{"compound": "Cu2GaFeTe4", "space_group": "I-4", "method": "r2SCAN meta-GGA", "density of states within about 0.2 eV of the Fermi level [states/eV per atom]": 0.470, "spin polarisation near the Fermi level [%]": -4.23, "largest spin moment on one atom [μB]": 3.370}
{"compound": "Y2Ir2In", "space_group": "Immm", "system": "-1.5% (100) biaxial strain", "method": "DFT (PBEsol)", "density of states within about 0.2 eV of the Fermi level [states/eV per atom]": 0.669, "energy relative to the unstrained cell [meV/atom]": 4.937, "mean in-plane stress, positive in tension [GPa]": -2.608}
{"compound": "Hf3Sn", "space_group": "Pm-3n", "system": "at the lattice parameters of Nb3Sn", "method": "rev-vdW-DF2", "density of states within about 0.2 eV of the Fermi level [states/eV per atom]": 1.078}
{"compound": "Mg2Rh3In", "space_group": "Cmmm", "system": "uniaxial strain ∥ [100]: -2.25%, transverse dimensions constant", "method": "DFT (PBEsol)", "density of states within about 0.2 eV of the Fermi level [states/eV per atom]": 0.395, "energy relative to the unstrained cell [meV/atom]": 6.383, "uniaxial stress, positive in tension [GPa]": -6.202}